Calculated properties

Formula & Symmetry & Case & Functional & Remark & Net spin moment of the cell [μB] & Largest spin moment on one atom [μB] \\
\hline
Li$_{2}$TaNbO$_{6}$ & R3 & neutral Li vacancy defect (site 1 of 2), 40-site supercell & DFT (r2SCAN) & - & 1 & 0.144 \\
ordered Li$_{2}$S$_{0.5}$Se$_{0.5}$ & R$\bar{3}$m & substitutional N on the S site, 1 out of 4 & DFT (PBE) & doubtful: the moment doesn't fit the electron count, so bands are partly filled on this k-mesh & 0.892 & 0.406 \\